Calculated properties

crystal	case	theory	remark	top-interface n-type SBH change from its stoichiometric value [eV]
polar o-phase (Pca21) Hf₀.₅Zr₀.₅O₂ (111) layer between two grounded Pt (111) contacts	6 cation planes thick, ordered alloy, fcc Pt strained to fit the film, abrupt single-domain model, polarization counted from cubic fluorite, with 1/2 O added and 1/2 H added for each outermost cation at its top interface, polarized toward the top interface	LDA on r²SCAN+rVV10 geometries	not checked against measurements; an electrode reconstructed; an electrode reconstructed in the reference capacitor	0.34
orthorhombic (Pca2_1) ZrO₂(001) ferroelectric capacitor with W(110) electrodes at zero bias	8 cation planes thick, bcc W strained to fit the film, abrupt single-domain model, polarization counted from cubic fluorite, with 1 O removed for each outermost cation at its top interface, polarized toward the top interface	r²SCAN+rVV10	not checked against measurements	-1.44
orthorhombic (Pca2_1) ZrO₂(111) ferroelectric capacitor with Ru(0001) electrodes at zero bias	6 cation planes thick, hcp Ru strained to fit the film, abrupt single-domain model, polarization counted from cubic fluorite, with 1/2 O added for each outermost cation at its top interface, polarized away from the top interface	LDA on r²SCAN+rVV10 geometries	not checked against measurements	0.42
orthorhombic (Pca2_1) Hf₀.₅Zr₀.₅O₂(111) ferroelectric capacitor with Ru(0001) electrodes at zero bias	6 cation planes thick, ordered alloy, hcp Ru strained to fit the film, abrupt single-domain model, polarization counted from cubic fluorite, with Ge in place of all the outermost cations at its top interface, polarized away from the top interface	LDA on r²SCAN+rVV10 geometries	not checked against measurements	0.60
a shorted capacitor of polar (Pca21) Hf0.5Zr0.5O2 (001) between Mo(110) electrodes	8 cation planes thick, ordered alloy, bcc Mo strained to fit the film, abrupt single-domain model, polarization counted from cubic fluorite, with 1/2 O added for each outermost cation at its top interface, polarized toward the top interface	r²SCAN+rVV10	not checked against measurements	0.05
Pt(111)/wz-AlN(0001)/Pt(111) heterostructure under short-circuit conditions	8 cation planes thick, fcc Pt strained to fit the film, abrupt single-domain model, with 2/3 N added for each outermost cation at its top interface, polarized away from the top interface	RPBE on r²SCAN+rVV10 geometries	not checked against measurements; an electrode reconstructed; an electrode reconstructed in the reference capacitor	0.33
orthorhombic (Pca2_1) Hf₀.₅Zr₀.₅O₂(001) ferroelectric capacitor with W(110) electrodes at zero bias	8 cation planes thick, ordered alloy, bcc W strained to fit the film, abrupt single-domain model, polarization counted from cubic fluorite, with 1/2 N added for each outermost cation at its top interface, polarized toward the top interface	RPBE on r²SCAN+rVV10 geometries	not checked against measurements	-0.06
W(110)/wz-Al₀.₆₇Sc₀.₃₃N(0001)/W(110) heterostructure under short-circuit conditions	8 cation planes thick, ordered alloy with zigzag chains of the rarer cation, bcc W strained to fit the film, abrupt single-domain model, with 1/3 N added for each outermost cation at its top interface, polarized toward the top interface	r²SCAN+rVV10	not checked against measurements	0.11
a shorted capacitor of polar (Pca21) Hf0.5Zr0.5O2 (001) between O-ended IrO2(100) electrodes	8 cation planes thick, ordered alloy, rutile IrO2 strained to fit the film, abrupt single-domain model, polarization counted from cubic fluorite, with 1 O added for each outermost cation at its top interface, polarized away from the top interface	r²SCAN+rVV10	not checked against measurements; the film became distorted at an interface; the reference film became distorted at an interface	0.27